First-principles data

Ga2Al3As5 (space group Cm), (11-20) surface, 4.0 Å film | DFT (PBEsol) | ionization energy 5.48 eV
scandium aluminum nitride (ScAlN2) (space group P4/mmm, #123), neutral missing aluminum atom, 64-atom cell | DFT (PBEsol) | mean outward shift of the defect site's first shell of neighbours 0.237 Å | largest shift of a host atom 0.258 Å